DFT results

Crystal & Symmetry & Case & Functional & Remark & Shortest Li–C interatomic distance [Å] & Bond-stretching force constant k between Li and its nearest C neighbor [eV/Å²] & d(Li–C) for the 2nd closest C atom [Å] & k_stretch(Li–C) for the 2nd closest C atom to Li [eV/Å²] & Li–C distance (3rd to 5th nearest C atoms) [Å] & k_stretch(Li–C) for the 3rd–5th nearest C [eV/Å²] \\
\hline
C & Fd-3m & interstitial Li, charge -1 & PBEsol & from a small supercell, whose images affect the defect strongly & 1.61 & 17.0 & 1.63 & 16.6 & 1.73 & 10.3 \\